BaO$_2$H$_2$(001) grown on Sb$_2$Te$_3$(0001); r²SCAN+rVV10; work of separation W$_{sep}$: 0.268 J/m²; minimum atom–atom distance between film and substrate: 2.99 angstrom; potential step due to the interface dipole: -0.653 eV
R-3m Bi2Te2Se(0001) on Pnma Cd2GeAs4(100); r²SCAN+rVV10; work of separation W$_{sep}$: 0.300 J/m²; minimum atom–atom distance between film and substrate: 2.74 angstrom; potential step due to the interface dipole: -0.535 eV
LaGaO$_3$(100) grown on Si(110), fit 2; r²SCAN+rVV10; work of separation W$_{sep}$: 1.99 J/m²; minimum atom–atom distance between film and substrate: 1.76 angstrom; potential step due to the interface dipole: -2.16 eV
Sm$_2$O$_2$S(0001) grown on MoSe$_2$(0001), fit 2; r²SCAN+rVV10; work of separation W$_{sep}$: 0.359 J/m²; minimum atom–atom distance between film and substrate: 3.06 angstrom; potential step due to the interface dipole: -0.104 eV
R-3m Sr3V2O8(01-12) on P42/mnm MgH2(100); r²SCAN+rVV10; work of separation W$_{sep}$: 1.23 J/m²; minimum atom–atom distance between film and substrate: 1.99 angstrom; potential step due to the interface dipole: -1.40 eV
Pm-3m LaMg(110) on R3m InSe(0001), fit 2; r²SCAN+rVV10 (remark: this method failed a lab check: work of separation); work of separation W$_{sep}$: 1.57 J/m²
RbCl(110) grown on CdTe(110), fit 2; r²SCAN+rVV10; work of separation W$_{sep}$: 0.462 J/m²; minimum atom–atom distance between film and substrate: 2.69 angstrom; potential step due to the interface dipole: -1.58 eV
Mg$_3$P$_2$O$_8$(011) grown on tetragonal ZrO$_2$(100); r²SCAN+rVV10; work of separation W$_{sep}$: 1.07 J/m²; minimum atom–atom distance between film and substrate: 1.96 angstrom; potential step due to the interface dipole: 1.77 eV